Calculated properties

r2SCAN+rVV10 run on Hf1 Rb4 S4 (space group I-42m, #121) finished: net magnetic moment μ = 0.00 μ_B/atom